First-principles data

At the HSE06 on r²SCAN geometries level, a Ga atom (bonded to 5 O; 3.43 Å from the defect) at an O vacancy holding one H (charge -1; as H on metal; the missing O was bonded to 3 Ga; nearest metals Ga at 1.7 Å, Ga at 1.8 Å, Ga at 2.5 Å, Ga at 3.0 Å and Ga at 3.7 Å) in amorphous Ga2O3 (a-Ga2O3) (remark: such values missed their lab check; a learned potential made the glass; metals trap two of the electrons, and in HSE06 such forms are almost never as stable as charge +1) shows a quadrupole coupling C_Q of ⁷¹Ga of -19.5 MHz.
At the r2SCAN level, a Ga atom (bonded to 4 O; 3.36 Å from the defect) at interstitial H (charge +1; as a hydroxyl; nearest metals Zn at 2.6 Å, In at 2.6 Å, In at 2.7 Å, Ga at 3.4 Å and Ga at 3.4 Å) in InGaZnO4 quenched into the amorphous state at 270 K ps⁻¹ (remark: such values missed their lab check; a learned potential made the glass; the sign means little, as η is near 1) shows a quadrupole coupling C_Q of ⁷¹Ga of 12.6 MHz and a field-gradient asymmetry η of 0.95.
At the HSE06 on r²SCAN geometries level, a Ga atom (bonded to 4 O; 3.31 Å from the defect) at an O vacancy holding one H (charge -1; as H on metal; the missing O was bonded to 2 In and 1 Ga; nearest metals In at 1.4 Å, In at 1.8 Å, Ga at 2.3 Å, Zn at 3.4 Å and Zn at 3.4 Å) in amorphous oxide with a metal composition of In:Ga:Zn = 1:3:2 (remark: such values missed their lab check; a learned potential made the glass; metals trap two of the electrons, and in HSE06 such forms are almost never as stable as charge +1) shows a quadrupole coupling C_Q of ⁷¹Ga of 18.2 MHz.
According to LAK on r²SCAN geometries, a Ga atom (bonded to 4 O; 3.59 Å from the defect) at an O vacancy holding one H (charge +1; as H on metal; the missing O was bonded to 1 Ga and 3 Zn; nearest metals Ga at 1.7 Å, Zn at 2.1 Å, Zn at 2.4 Å, Zn at 2.8 Å and Zn at 3.3 Å) in amorphous In-Ga-Zn oxide (In:Ga:Zn = 1:3:6) (remark: such values missed their lab check; a learned potential made the glass) has a quadrupole coupling C_Q of ⁷¹Ga of -14.4 MHz.
At the HSE06 on r²SCAN geometries level, a Ga atom (bonded to 4 O; 3.66 Å from the defect) at interstitial H (charge -1; as H on metal; nearest metals Zn at 1.7 Å, Ga at 1.7 Å, Ga at 3.1 Å, Ga at 3.4 Å and Zn at 3.5 Å) in amorphous oxide with a metal composition of In:Ga:Zn = 2:2:1 (remark: such values missed their lab check; a learned potential made the glass; usually not the lowest form at this charge) shows a quadrupole coupling C_Q of ⁷¹Ga of 16.7 MHz.
According to HSE06 on r²SCAN geometries, a Ga atom (bonded to 4 O; to 5 O without the defect; 2.24 Å from the defect) at an O vacancy holding one H (charge +1; as H on metal; the missing O was bonded to 1 In, 2 Ga and 1 Zn; nearest metals Ga at 2.0 Å, Ga at 2.2 Å, Zn at 2.2 Å, In at 2.6 Å and Ga at 2.9 Å) in amorphous oxide with a metal composition of In:Ga:Zn = 2:3:1 (remark: such values missed their lab check; a learned potential made the glass; includes a lasting rearrangement of the glass; the sign means little, as η is near 1) has a quadrupole coupling C_Q of ⁷¹Ga of 16.0 MHz.
According to HSE06 on r²SCAN geometries, a Ga atom (bonded to 4 O; to 5 O without the defect; 2.14 Å from the defect) at an O vacancy holding one H (charge +1; as H on metal; the missing O was bonded to 1 In and 2 Ga; nearest metals Ga at 2.1 Å, Ga at 2.4 Å, In at 2.7 Å, Zn at 3.2 Å and Zn at 3.2 Å) in amorphous oxide with a metal composition of In:Ga:Zn = 2:1:2 (remark: such values missed their lab check; a learned potential made the glass) has a quadrupole coupling C_Q of ⁷¹Ga of 14.9 MHz.
According to HSE06 on r²SCAN geometries, a Ga atom (bonded to 5 O at 1.87 to 2.07 Å) in amorphous Ga-Zn-O with Ga:Zn = 2:1 (melt-quench model no. 1, without defects) (remark: such values missed their lab check; a learned potential made the glass) has a quadrupole coupling C_Q of ⁷¹Ga of -9.6 MHz.
According to r²SCAN with semicore states, a Ga atom (bonded to 4 O at 1.82 to 1.89 Å) in amorphous In-Ga-O with In:Ga = 1:5 (melt-quench model no. 1, without defects) (remark: such values missed their lab check; a learned potential made the glass) has a quadrupole coupling C_Q of ⁷¹Ga of -15.8 MHz.
According to HSE06 on r²SCAN geometries, a Ga atom (bonded to 5 O at 1.86 to 2.03 Å) in amorphous In-Ga-O with In:Ga = 1:2 (melt-quench model no. 2, without defects) (remark: such values missed their lab check; a learned potential made the glass) has a quadrupole coupling C_Q of ⁷¹Ga of -8.2 MHz.
At the HSE06 on r²SCAN geometries level, a Ga atom (bonded to 5 O; 3.07 Å from the defect) at interstitial H (charge -1; as H on metal; nearest metals In at 1.8 Å, In at 1.9 Å, Ga at 3.1 Å, Ga at 3.3 Å and In at 3.3 Å) in amorphous oxide with a metal composition of In:Ga:Zn = 10:1:1 (remark: such values missed their lab check; a learned potential made the glass; usually not the lowest form at this charge; includes a lasting rearrangement of the glass) shows a quadrupole coupling C_Q of ⁷¹Ga of -9.4 MHz.
According to HSE06 on r²SCAN geometries, a Ga atom (bonded to 4 O; 2.73 Å from the defect) at interstitial H (charge +1; as a hydroxyl; nearest metals Zn at 2.3 Å, Ga at 2.4 Å, Ga at 2.7 Å, Zn at 2.8 Å and Zn at 3.2 Å) in amorphous oxide with a metal composition of In:Ga:Zn = 1:1:4 (remark: such values missed their lab check; a learned potential made the glass; includes a lasting rearrangement of the glass) has a quadrupole coupling C_Q of ⁷¹Ga of 33.8 MHz.